DFT results

With r²SCAN+rVV10, we obtain for Rb4In2S5 [P-1] a rms displacement along one axis at 0 K (Rb) of 0.060 Å, a rms displacement along one axis at 0 K (In) of 0.043 Å and a rms displacement along one axis at 0 K (S) of 0.063 Å.

With r²SCAN+rVV10 and r²SCAN, we obtain for Nb$_{2}$PS$_{10}$ [P2$_{1}$2$_{1}$2] an elastic constant (C44) of 5.9 GPa, an elastic constant (C55) of 12.8 GPa and an elastic constant (C66) of 11.7 GPa.

With r2SCAN, we obtain for LiYSeS [R3m] an isochoric specific heat at 298 K of 0.453 J/(g K).

With r²SCAN + spin-orbit coupling, we obtain for Sr$_{2}$Pd$_{3}$O$_{8}$ [R$\bar{3}$m] (remark: The undoped crystal's own electrons and holes change the coefficient by 10 μV/K or more up to 10¹⁸ per cm³ at 600 K and up to 10¹⁹ at 900 K, and the second set's often at heavier doping and lower temperature too. Those values, of which some even have their sign reversed, hang on the gap, and on giving electrons and holes the same relaxation time. r2SCAN usually makes a gap too narrow. HSE06 gives these bands a gap of 2.35 eV) a undoped Seebeck coefficient with scattering by density of states (600 K) of 237 μV/K and a undoped Seebeck coefficient with scattering by density of states (900 K) of 76 μV/K.

Calculations on ordered W$_{0.75}$Mo$_{0.25}$ [P4/mmm] with r2SCAN yield a rms displacement along one axis at 0 K (W) of 0.025 Å and a rms displacement along one axis at 0 K (Mo) of 0.029 Å.

With r²SCAN + spin-orbit coupling, we obtain for p-type transport in Ho$_{2}$O$_{2}$Se [P$\bar{3}$m1] a Seebeck coefficient at 600 K (doping 1e+18 per cm³) of 583 μV/K, a Seebeck coefficient at 600 K (doping 1e+19 per cm³) of 386 μV/K, a Seebeck coefficient at 600 K (doping 1e+20 per cm³) of 199 μV/K and a Seebeck coefficient at 600 K (doping 1e+21 per cm³) of 73 μV/K.

With r²SCAN+U, we obtain for LiCo2O4 [P2/m] (at 600 K) a lattice thermal conductivity of 7.2 W/(m K), an isotopically pure lattice thermal conductivity of 7.2 W/(m K), a lattice thermal conductivity in 100 nm grains of 6.2 W/(m K), a lattice thermal diffusivity of 1.8 mm²/s, an isochoric heat capacity of 4.05 MJ/(m³ K) and a heat capacity weighted anharmonic linewidth percent of frequency of 7.7.

With r²SCAN + spin-orbit coupling, we obtain for electrons in zinc-blende InSb [F-43m] (remark: The undoped crystal's own electrons and holes change the coefficient by 10 μV/K or more up to 10¹⁸ per cm³ at 600 K and up to 10¹⁹ at 900 K, and the second set's often at heavier doping and lower temperature too. Those values hang on the gap, and on giving electrons and holes the same relaxation time. r2SCAN can close a real gap. HSE06 gives these bands a gap of 0.12 eV) a highest power factor over relaxation time (300 K) of 0.78 ×10¹⁰ W/(m K² s), a highest power factor over relaxation time (600 K) of 9.4 ×10¹⁰ W/(m K² s) and a highest power factor over relaxation time (900 K) of 30 ×10¹⁰ W/(m K² s).